First-principles data

formula, symmetry, case, theory, result
Ga₅AlSb₂As₄, #1, -, r²SCAN, formation energy per atom -0.38 eV atom⁻¹
(110) half-Heusler ScAuSn surface, -, 4.6 Å thick layer, MACE-MPA-0+D3(BJ) (machine-learned potential), surface energy per unit area 1.40 J/m2
(110) CoPt₂Ni surface, #47, 4.3 Å thick layer, MACE-MPA-0 (machine-learned potential), surface energy per unit area 1.73 J/m2
Ta2WN3, P-62m, "(10-10) surface, 8.9 Å film", PBEsol, mean density of states in a window of roughly ±0.2 eV centred on EF 0.441 states/eV per atom